Simulation summary

Calculations on a surface Si atom (bonded to 3 Si, and to C of the adsorbate; 0.3 Å below the adsorbate-free surface's top heavy atom) beside reacted Si(OEt)4 (split into C6H15O3Si (on Si) and C2H5O (on Si)) on p(2×2) asymmetric-dimer reconstruction of clean Si(100) (adsorbed at an areal density of 0.85/nm²) with PBEsol ΔSCF on r²SCAN+rVV10 geometries (remark: its lab check passed, but had no case like this; other products may be lower) yield a Si 2p3/2 binding energy (referenced to the vacuum level of the adsorbate-free surface, calibrated to one measured line) of 104.69 eV and a ΔBE(Si 2p3/2) vs. the substrate peak of 0.35 eV.